{"formula": "non-polar orthorhombic (Pbcn) Hf0.5Zr0.5O2 with Ta on 12.5% of the cation sites and N on 6.25% of the anion sites", "case": "stress-free, one quasi-random Hf14Zr14Ta4O60N4 cell", "xc": "r2SCAN+rVV10", "Bader charge of Ta (average) [e]": 2.92, "Bader charge of Hf (average) [e]": 2.73, "Bader charge of Zr (average) [e]": 2.70, "Bader charge of O (average) [e]": -1.35, "Bader charge of N (average) [e]": -1.63}